1. AlB2-type chromium diboride [No. 191], Sb on the Cr site, 1 in 8: PBEsol electronic density of states near the Fermi level (within about 0.4 eV) 0.644 states/eV per atom, spin polarization around the Fermi energy 29.38 %, total spin moment m_s of the cell 8.769 Bohr magnetons, largest atomic spin magnetic moment 1.454 Bohr magnetons